Computed values

We ran r²SCAN on Sc2Hf3Co2 [C2/m, no. 12] and found that its Sc 3d electron count per atom (filled states) is 1.8, its barycentre of the filled part of the Sc 3d band referenced to the Fermi energy is -1.44 eV, its Hf 5d electron count per atom (filled states) is 3.1, its barycentre of the filled part of the Hf 5d band referenced to the Fermi energy is -1.96 eV, its Co 3d electron count per atom (filled states) is 7.8 and its barycentre of the filled part of the Co 3d band referenced to the Fermi energy is -2.26 eV. We ran r²SCAN+U on Sr3CrTi2O9 [C2/m] and found that its Cr 3d electron count per atom (filled states) is 3.9, its occupied Cr 3d band center relative to the valence band maximum is -3.19 eV, its Ti 3d electron count per atom (filled states) is 2.0, its occupied Ti 3d band center relative to the valence band maximum is -3.61 eV, its O 2p electron count per atom (filled states) is 5.1 and its occupied O 2p band center relative to the valence band maximum is -2.59 eV.